Crystal	Symmetry	Case	Theory	Remark	Result
magnesium rhodium silicide MgRh2Si	Fm-3m, No. 225	neutral Rh vacancy, 32-atom cell, μ_i = μ_i(pure element)	PBEsol	-	ΔE_f 1.32 eV
ScAs3S6	P21/m	Sb substituting for As (site 3 of 3), 1 in 12	MACE-MPA-0 (machine-learned potential)	doubtful: it includes the strain energy of another functional's geometry	energy of substitution -0.19 eV